Q: What does r²SCAN give for LiHfS2 [R3m]?
A: The density is 5.80 g/cm³, the energy above competing phases is 75 meV/atom, the cohesive energy is 5.11 eV/atom and the states at Fermi level is 0.31 per eV per atom.

Task: estimate the HSE06 result for SrZn2O3 [Pmn21].
Answer: net moment 0.0 μB/atom

Q: What does G0W0 with spin-orbit coupling give for ScTaO4 [I41md]?
A: The calculated band gap is 5.2 eV.

Task: estimate the r2SCAN+D4 result for AgBi2F12 [P-1].
Answer: net moment 0.0 μB/atom